{"formula": "monoclinic CoSr3O6", "sg": "No. 12", "case": "same cell size and shape as Ba3CoO6", "xc": "PBEsol+SOC", "density of states within about 0.2 eV of the Fermi level [states/eV per atom]": 0.646, "largest spin moment on one atom [μB]": 1.440, "largest orbital moment on one atom, in size [μB]": 0.042}